[HSE06 ΔSCF on r2SCAN+rVV10 geometries] hydroxylated wz-ZnO(0001) (5.6 μ-OH nm⁻²), Zn atom (in C2H5Zn; bonded to C, and to 2 O of the surface) of reacted ZnEt2 (split into C2H5Zn (on O) and C2H5 (on Zn)), adsorbed at an areal density of 0.92/nm² (remark: its lab check passed, but had no case like this; the slab has an unscreened polarization field; the slab's own field lowers the top's lines by roughly 0.2 eV against the substrate's; other products may be lower): ΔEB(Zn 2p3/2) relative to the substrate line = 0.74 eV